Calculations on Cmcm CaTi2O4(001) on P4/nmm Ba2OTe(001) with r²SCAN+rVV10 yield a shortest nearest-neighbour distance across the interface of 2.57 Å and an interface dipole of 0.624 eV.

Calculations on WN (10-10) grown on Ge (111), lattice match 3 with r²SCAN+rVV10 yield a shortest nearest-neighbour distance across the interface of 1.99 Å and an interface dipole of 0.152 eV.